Simulation summary

With RPBE, we obtain for the PdLaSi3(100) surface in #107 (remark: on (100), nearest to Si) a final-state energy EFS for H2 dissociation (adjacent fragments, RPBE) of 0.25 eV.